Computed values

formula & symmetry & theory & result \\
\hline
trigonal lithium niobium oxide (Li3Nb6O11) & P-3m1 & r²SCAN & depth of absorption at 30.4 nm by TDDFT 7.2 nm; depth of absorption at 58.4 nm by TDDFT 7.9 nm; reflectance at 30.4 nm by TDDFT 3 %; reflectance at 58.4 nm by TDDFT 9.6 % \\
rhombohedral strontium plutonium oxide (Sr3PuO6) & R-3 & r²SCAN & depth of absorption at 30.4 nm by TDDFT 15.7 nm; depth of absorption at 58.4 nm by TDDFT 12.2 nm; reflectance at 30.4 nm by TDDFT 1.8 %; reflectance at 58.4 nm by TDDFT 3.47 % \\
zinc-blende BP & F-43m & r²SCAN & depth of absorption at 30.4 nm by TDDFT 80.7 nm; depth of absorption at 58.4 nm by TDDFT 12.9 nm; reflectance at 30.4 nm by TDDFT 0.61 %; reflectance at 58.4 nm by TDDFT 28.2 % \\
rhombohedral calcium iridium oxide (Ca2Ir3O8) & R-3m & r²SCAN & depth of absorption at 30.4 nm by TDDFT 12.4 nm; depth of absorption at 58.4 nm by TDDFT 7.9 nm; reflectance at 30.4 nm by TDDFT 2.9 %; reflectance at 58.4 nm by TDDFT 7.9 % \\
CrRuP & Pnma & r²SCAN & depth of absorption at 30.4 nm by TDDFT 28.6 nm; depth of absorption at 58.4 nm by TDDFT 7.4 nm; reflectance at 30.4 nm by TDDFT 0.38 %; reflectance at 58.4 nm by TDDFT 26.8 % \\
rhombohedral Th2CN & R-3m & r²SCAN & depth of absorption at 30.4 nm by TDDFT 22.1 nm; depth of absorption at 58.4 nm by TDDFT 8.0 nm; reflectance at 30.4 nm by TDDFT 2.16 %; reflectance at 58.4 nm by TDDFT 8.6 % \\
BaZnMoF7 & P21/c & r²SCAN & depth of absorption at 30.4 nm by TDDFT 15.4 nm; depth of absorption at 58.4 nm by TDDFT 6.3 nm; reflectance at 30.4 nm by TDDFT 0.77 %; reflectance at 58.4 nm by TDDFT 10.88 % \\
orthorhombic AlSiP3 & Pnma & r²SCAN & depth of absorption at 30.4 nm by TDDFT 280.7 nm; depth of absorption at 58.4 nm by TDDFT 38.8 nm; reflectance at 30.4 nm by TDDFT 0.26 %; reflectance at 58.4 nm by TDDFT 11.6 %; depth of absorption at 30.4 nm over that at 58.4 nm 7.2 \\